Calculated properties

[r2SCAN+rVV10] hexagonal molybdenum ditelluride: lowest optical phonon at the zone centre (negative if imaginary) = 23.77 cm⁻¹